Simulation summary

At the r²SCAN level, a Zn atom (bonded to 3 O; to 4 O without the defect; 3.00 Å from the defect) at interstitial H (charge -1; as H on metal; nearest metals Zn at 1.6 Å, Zn at 1.8 Å, Zn at 3.0 Å, Zn at 3.0 Å and Zn at 3.2 Å) in Ga-Zn-O in the amorphous phase (Ga:Zn at. ratio 1:5) (remark: not checked against measurements; a learned potential made the glass; usually not the lowest form at this charge; without the cell's charged background, about 0.2 eV higher per unit of positive charge; with the core hole its sign may differ) shows an initial-state Zn 1s core-level shift (CLS) from the mean Zn binding energy in the defect-free film of 0.96 eV and an initial-state ΔBE(Zn 1s) vs. the same atom without the defect of 0.55 eV.